First-principles data

Crystal & Method & Remark & Oxygen coverage [ML] \\
\hline
O adsorbed on monolayer Pd on Pt(111) after exposure to 1000 L of O$_{2}$ at 250 K & kinetic Monte Carlo on r2SCAN (VASP) & - & 0.24 \\
O/Ru(0001) after exposure to 14 L of O$_{2}$ at 400 K & kinetic Monte Carlo on BEEF-vdW (VASP, hop ceiling: 3, lattice side: 96) & - & 0.67 \\
O/Ta(110) after exposure to 30 L of O$_{2}$ at 400 K & kinetic Monte Carlo on BEEF-vdW (VASP) & - & 0.98 \\
O/V(110) after exposure to 200 L of O$_{2}$ at 400 K & kinetic Monte Carlo on the mean of r2SCAN and BEEF-vdW & a bulk oxide is more stable & 1 \\
O/Nb(110) after exposure to 33.6 L of O$_{2}$ at 450 K & kinetic Monte Carlo on r2SCAN (VASP) & - & 0.52 \\
O/Ir(111) after exposure to 41 L of O$_{2}$ at 255 K & kinetic Monte Carlo on BEEF-vdW (VASP) & - & 0.52 \\
O/W(110) after exposure to 3 L of O$_{2}$ at 350 K & kinetic Monte Carlo on r2SCAN (VASP) & - & 0.09 \\
oxygen on Os(0001), after 30 L of O2 at 400 K & kinetic Monte Carlo on PET-MAD (a learned potential) & - & 0.83 \\